First-principles data

[PBEsol+DMFT at 600 K with a fixed double counting, paramagnetic] SrCaCu(PO4)2 (Cm), double counting: fixed, bands: pbesol, kelvin: 600: largest long-lived local moment of the paramagnet along a single axis from dynamical mean-field theory = 0.80 Bohr magnetons, largest equal-time local moment ⟨m_z²⟩^(1/2) from dynamical mean-field theory (DMFT) = 0.90 Bohr magnetons
[PBEsol+DMFT at 600 K, paramagnetic] Lu2V2O7 (P-1), double counting: following, bands: pbesol, kelvin: 600: largest long-lived local moment of the paramagnet along a single axis from dynamical mean-field theory = 1.90 Bohr magnetons, largest equal-time local moment ⟨m_z²⟩^(1/2) from dynamical mean-field theory (DMFT) = 2.18 Bohr magnetons